Computed values

Sc4SiTe3 (#13)
functional: r²SCAN+rVV10
work of adhesion to MgO(001) by r2SCAN+rVV10: 0.70 J/m²
energy of the interface with MgO(001) by r2SCAN+rVV10: 1.25 J/m²
wetting ratio with MgO(001) by r2SCAN+rVV10: 0.51

Te5Ti (#63)
functional: r²SCAN+rVV10
work of adhesion to MgO(001) by r2SCAN+rVV10: 0.22 J/m²

L12 yttrium trialuminide (#221)
functional: r²SCAN+rVV10
work of adhesion to MgO(001) by r2SCAN+rVV10: 1.18 J/m²
wetting ratio with MgO(001) by r2SCAN+rVV10: 0.41

LaSnBi (Cmcm)
functional: r²SCAN+rVV10
work of adhesion to MgO(001) by r2SCAN+rVV10: 0.61 J/m²